compound, case, method, remark, Arrhenius activation energy of molecular desorption (250 °C) [eV], log10 of the rate constant of molecular desorption in s⁻¹ (150 °C), log10 of the rate constant of molecular desorption in s⁻¹ (250 °C), log10 of the rate constant of molecular desorption in s⁻¹ (350 °C), log10 of the rate constant of molecular desorption in s⁻¹ (450 °C)
"methylated amorphous SiO2 (a model of SiOCH), with 2.8 Si-CH3 and 1.4 OH per nm²", "methanethiol adsorbed, 1.45 nm² cell", transition-state theory on ωB97M-V//r2SCAN+rVV10, not checked against measurements; one patch of a glass that a learned potential made; the slab may have a lower form, 0.43, 10.4, 11.4, 12.1, 12.5